LDA predicts that rhombohedral In2BaO4 [R-3m, rhombohedral] has an electron effective mass m* of 0.35 m_e.
r2SCAN+D3(BJ) gives rhombohedral ordered Sc2Se1.5Te1.5 [R-3m, rhombohedral] (+1.5% biaxial strain parallel to (0001)) an electron effective mass m* of 0.66 m_e.
HSE06 predicts that Pb2H2Cl4 [P21/c] has an electron effective mass m* of 0.88 m_e.
LAK gives a sheet of Sn2SeTe (-1% biaxial strain in its plane) (remark: doubtful: it relaxed to a cell whose proportions differ from the given one's by over 8%) an electron effective mass m* of 0.31 m_e.
r²SCAN gives 1T-HfSe2 [P-3m1] an electron effective mass m* of 0.49 m_e.
HSE06+D3(BJ) gives monoclinic C6H7NO3 [P2_1/m, monoclinic] (external pressure of 1.5 GPa) an electron effective mass m* of 2.42 m_e.
HSE06 predicts that YCuTe2 [C2/m] has an electron effective mass m* of 0.51 m_e.
PBEsol+D3(BJ) gives trigonal BiBaAsO6 [P312, trigonal] an electron effective mass m* of 0.47 m_e.
r2SCAN+D3(BJ) gives Mo3S3SeTe2 [Cm] an electron effective mass m* of 0.76 m_e.
LMBJ predicts that 2H-GaP (shear strain of +1.12% between the [1-100] and [11-20] directions) (remark: doubtful) has an electron effective mass m* of 0.23 m_e. Experiment gives GaP (F-43m) an electron mass of 0.25 m_e (n-type, cyclotron mass, B along [100], pulsed-field cyclotron resonance).
TASK gives tetragonal CuPN2 [I-42d, tetragonal] (-0.8% biaxial strain parallel to (100)) an electron effective mass m* of 0.39 m_e.
HSE06 predicts that B8 BaO (-2% biaxial strain parallel to (10-10)) (remark: doubtful) has an electron effective mass m* of 0.56 m_e. Measurements on unstrained BaO (phase not stated) find an electron mass of 0.86 m_e (500 to 700 K, polaron, Hall mobility).